r2SCAN+rVV10 gives the (100) face of Ba2FeS5Sb (Pnma) (S termination above Sb) a surface energy γ of 0.50 J/m^2.

r2SCAN meta-GGA predicts that the (001) face of Ca2F8Si (C2/m) (Ca termination above 3 F) has a height of occupied surface states above the valence-band maximum (VBM) of 0.62 eV and a mean in-plane tensile surface stress of 0.0 N/m.

r2SCAN with HSE06 band edges gives substitutional Mo on the Ta site in O5Ta2 (Cm) (at (0.48, 0, 0.45), Wyckoff 2a) (remark: further charges may be stable) a number of unpaired spins in charge state +1 of 0.00, a number of unpaired spins in charge state 0 of 1, a number of unpaired spins in charge state -2 of 1 and a number of unpaired spins in charge state -3 of 2.

r2SCAN with HSE06 band edges predicts that Cu on Zn's site in wurtzite ZnS (P63mc) (remark: further charges may be stable) has a number of unpaired spins in charge state 0 of 1 and a number of unpaired spins in charge state -1 of 0.00.

r2SCAN+rVV10 gives the (10-10) face of cinnabar HgTe (Te termination above Hg, from the bulk band edges) an EA of 4.24 eV. In experiments on HgTe (F-43m), the electron affinity is 5.5 eV.

r2SCAN with HSE06 band edges gives an O vacancy in O5Se2Zn (Pbcn) (position 8d, fractional coordinates 0.2, 0.21, 0.16, host decomposition products as chemical reservoirs) (remark: further charges may be stable) a defect formation energy ΔHD,q (q = +2, EF = EV) of -1.87 eV, a defect formation energy ΔHD,q (q = +1, EF = EV) of -0.44 eV and a defect formation energy ΔHD,q (q = 0, EF = EV) of 1.29 eV.

r2SCAN meta-GGA gives the (112) face of CuO (P42/mmc) (CuO termination above CuO) an outward shift δz of outer Cu atoms with respect to mid-slab of -0.13 Å and an outward shift δz of outer O atoms with respect to mid-slab of -0.04 Å.

r2SCAN meta-GGA gives a neutral Sn vacancy in LaSn (Cmcm) (Sn-rich) an energy of formation of 2.62 eV.